Computed values

r2SCAN+rVV10 run on TaSn2S2Se4 (space group C2/m) finished: lattice constant a = 13.87 Å, lattice constant b = 3.647 Å, lattice constant c = 8.956 Å, density = 6.014 g/cm³, mean distance to the nearest neighbour = 2.582 Å, β of the conventional cell = 103.4 °